Simulation summary

zincblende gallium arsenide in F$\bar{4}$3m, $\mathrm{N_{i}}$, net spin 0 μB at charge +1 and 1 μB at charge 0, in a metastable form at charge +1 / DD-r²SCAN (remark: one charge would lose its carrier to a band) / transition level above valence band (+1/0) -0.01 eV / transition level below conduction band (+1/0) 1.36 eV
α-aluminum oxide in R$\bar{3}$c, $\mathrm{V_{O}}$–$\mathrm{V_{O}}$ complex, net spin 0 μB at charge 0 and 1 μB at charge -1 / r2SCAN (remark: this method missed its lab check) / transition level above valence band (0/-1) 6.30 eV / transition level below conduction band (0/-1) 0.85 eV
monoclinic hafnia in P2$_{1}$/c, $\mathrm{Ba_{Hf}}$–$\mathrm{N_{O}}$ complex, in its lowest form at each charge / r2SCAN (remark: not checked against measurements) / transition level above valence band (+3/+2) 0.54 eV / pressure coefficient of the transition level's height above the valence band (+3/+2) -9 meV/GPa / pressure coefficient of the transition level's depth below the conduction band (+3/+2) 15 meV/GPa
ordered In$_{0.5}$Al$_{0.5}$P in P$\bar{4}$m2, $\mathrm{Be_{In}}$ / DD-RSH-CAM + a hydrogenic model with r²SCAN's band mass (remark: this method missed its lab check) / transition level above valence band (0/-1) 0.06 eV / transition level below conduction band (0/-1) 2.32 eV
4H-SiC in P63mc, Be on Si's site next to Ti on Si's site, on the hexagonal site of Si and the quasi-cubic site of Si, net spin 2 μB at charge 0 and 1 μB at charge -1 / r2SCAN (remark: the spin is unsure; this method missed its lab check) / transition level above valence band (0/-1) 0.21 eV / transition level below conduction band (0/-1) 2.40 eV
rhombohedral perovskite LAO, $\mathrm{Cu_{Al}}$, net spin 2 μB at charge 0 and 1 μB at charge -1 / HSE06 / transition level above valence band (0/-1) 1.93 eV / transition level below conduction band (0/-1) 3.54 eV
ferroelectric lithium tantalate, $\mathrm{Ni_{Li}}$ / r²SCAN with HSE06 band edges (remark: less sure for a partly filled d or f shell; the host's gap is unsure; this method missed its lab check) / transition level above valence band (+1/-1) 4.69 eV / transition level below conduction band (+1/-1) 0.74 eV
wurtzite gallium nitride, $\mathrm{Mn_{Ga}}$–$\mathrm{V_{N}}$ complex, net spin 5 μB at charge 0 and 4 μB at charge -1 / HSE06 / transition level above valence band (0/-1) 3.08 eV / transition level below conduction band (0/-1) 0.13 eV
wurtzite zinc oxide in P6$_{3}$mc, $\mathrm{Cu_{Zn}}$–$\mathrm{Si_{Zn}}$ complex, in its lowest form at each charge / DD-r²SCAN (remark: not checked against measurements) / transition level above valence band (+2/+1) 2.46 eV / pressure coefficient of the transition level's height above the valence band (+2/+1) -7 meV/GPa / pressure coefficient of the transition level's depth below the conduction band (+2/+1) 22 meV/GPa
zincblende zinc selenide in F$\bar{4}$3m, $\mathrm{Se_{i}}$, in its lowest form at each charge / DD-r²SCAN (remark: not checked against measurements) / transition level above valence band (+1/0) 0.54 eV / pressure coefficient of the transition level's height above the valence band (+1/0) -23 meV/GPa / pressure coefficient of the transition level's depth below the conduction band (+1/0) 93 meV/GPa
Fe on Mo's site beside a vacancy of Se in free-standing monolayer 2H-MoSe2 / rev-vdW-DF2 (remark: its spin or shape changed in this method; such values missed their lab check) / transition level above valence band (+1/0) 0.27 eV / transition level below conduction band (+1/0) 1.23 eV / transition level relative to the vacuum level (+1/0) -5.27 eV / transition level above valence band (0/-1) 1.03 eV / transition level below conduction band (0/-1) 0.46 eV / transition level relative to the vacuum level (0/-1) -4.50 eV
cubic aluminum phosphide, $\mathrm{Ir_{Al}}$ / DD-RSH-CAM (remark: spin-orbit coupling matters here, and is left out; less sure for a partly filled d or f shell) / transition level above valence band (+2/+1) 0.43 eV / transition level below conduction band (+2/+1) 2.06 eV / transition level above valence band (+1/0) 1.08 eV / transition level below conduction band (+1/0) 1.41 eV / transition level above valence band (0/-1) 1.63 eV / transition level below conduction band (0/-1) 0.86 eV
monoclinic zirconium dioxide, $\mathrm{Y_{Zr}}$–$\mathrm{H_{i}}$ complex, in its lowest form at each charge / HSE06 (remark: the pair may not be bound; not checked against measurements) / transition level above valence band (0/-2) 4.24 eV / pressure coefficient of the transition level's height above the valence band (0/-2) 15 meV/GPa / pressure coefficient of the transition level's depth below the conduction band (0/-2) -18 meV/GPa
ordered ZnSe$_{0.25}$S$_{0.75}$ in P$\bar{4}$3m, $\mathrm{Fe_{i}}$, an ordered alloy / DD-RSH-CAM (remark: a lower state may be missing; less sure for a partly filled d or f shell; this method missed its lab check) / transition level above valence band (+2/+1) 2.45 eV / transition level below conduction band (+2/+1) 1.25 eV
ordered Mg$_{0.25}$Zn$_{0.75}$Se in P$\bar{4}$3m, $\mathrm{N_{i}}$, an ordered alloy / G0W0@r²SCAN + r²SCAN relaxation energies (remark: a lower state may be missing; the host's gap may be too narrow; not converged with the cell's size; not checked against measurements) / transition level above valence band (0/-1) 2.04 eV
cubic diamond (carbon), $\mathrm{Mg_{C}}$, net spin 2 μB at charge 0 and 1 μB at charge -1 / HISS (remark: this method missed its lab check) / transition level above valence band (0/-1) 2.38 eV / transition level below conduction band (0/-1) 3.64 eV